Calculated properties

Crystal, Space group, System, Functional, Isotropic HFCC of ⁷Li [MHz], Anisotropic ⁷Li hyperfine constant b (A∥ = a + 2b) [MHz], e²qQ/h for ⁷Li [MHz], net unpaired spin inside the atomic Voronoi polyhedron [electrons]
beta-Ga2O3, C2/m, "Li on Ga's site next to N on O's site, charge +1, spin 1, on the Ga site with 4 O at a mean 1.84 Å and the O site with 3 Ga at a mean 1.91 Å, about C1 symmetry, nucleus: Li with 3 O at 1.76 to 1.92 Å and 1 N at 2.36 Å, part of the defect, 2.36 Å from the atom with the most spin", r²SCAN on HSE06 geometries, 1.14, 2.00, 0.42, 0.009
magnesium oxide, -, "lithium–titanium complex (LiMg–TiMg), charge 0, spin 1/2, about Cs symmetry, nucleus: Li with 6 O at 2.08 to 2.24 Å, part of the defect, 3.0 Å from the atom with the most spin", r²SCAN on HSE06 geometries, -0.15, 1.08, -0.02, 0.000
aluminum nitride, -, "lithium–vacancy complex (LiAl–VN), charge 0, spin 1/2, about Cs symmetry, nucleus: Li with 3 N at 1.94 to 1.96 Å, part of the defect, 3.42 Å from the atom with the most spin", PBEsol on HSE06 geometries, 0.38, 1.46, -0.40, 0.074
zinc oxide, -, "copper–lithium complex (CuZn–LiZn), charge 0, spin 1, about Cs symmetry, nucleus: Li with 4 O at 1.93 to 2.17 Å, part of the defect, 3.19 Å from the atom with the most spin", HSE06 hybrid DFT, -0.12, 0.88, -0.15, 0.003